Computed values

We ran r²SCAN+U+rVV10 and HSE06 on monoclinic CoCl2·2H2O in C2/m, #12 (remark: has imaginary modes) and found that its static dielectric constant ε0 is 7.6.

When monoclinic Sc2O2(SeO3) in P21/c, #14 is calculated with DFT-r2SCAN, the static dielectric constant ε0 is 11.4.

When clinopyroxene NaScGe2O6 is calculated with DFT-r2SCAN, the static dielectric constant ε0 is 9.3.

When trigonal CaPtIrO6 in P-31c, #163 is calculated with r²SCAN and HSE06, the static dielectric constant ε0 is 14.4.

We ran r²SCAN+U and HSE06 on triclinic RbMnO2 in P-1, #2 and found that its static dielectric constant ε0 is 7.9.

When Ga2TiO5 in P21 is calculated with DFT-r2SCAN, the static dielectric constant ε0 is 18.4.

We ran r²SCAN and r²SCAN+rVV10 on trigonal BiGeTe3 in P-31m, #162 and found that its static dielectric constant ε0 is 28.4.

We ran r²SCAN and r²SCAN+rVV10 on orthorhombic CaCl2·2H2O in Pbcn, #60 and found that its static dielectric constant ε0 is 5.9.

When orthorhombic Ca3P4 in Fdd2, #43 is calculated with DFT-r2SCAN, the static dielectric constant ε0 is 16.2.

We ran r²SCAN+U and HSE06 on garnet-type Na3Li3Fe2F12 and found that its static dielectric constant ε0 is 6.1.

We ran DFT-r2SCAN on cubic Li3Bi in Fm-3m and found that its static dielectric constant ε0 is 25.0.

We ran DFT-r2SCAN on rhombohedral LaAgO2 in R-3m, #166 and found that its static dielectric constant ε0 is 11.5.

When SrFeSn(PO4)3 in R-3 is calculated with r²SCAN+U and HSE06, the static dielectric constant ε0 is 10.3.

We ran DFT-r2SCAN on tetragonal Zn4TeSe2S in I-42m, #121 and found that its static dielectric constant ε0 is 9.7.

When trigonal BiPtSbO6 in P-31c, #163 is calculated with DFT-r2SCAN, the static dielectric constant ε0 is 20.7.

We ran DFT-r2SCAN on Cu2ZnGeTeS3 in Cm and found that its static dielectric constant ε0 is 12.2.